1. SnGe in #216, (001)-plane biaxial strain: -1.6%: RPBE density of states within about 0.2 eV of the Fermi level 0.022 states/eV per atom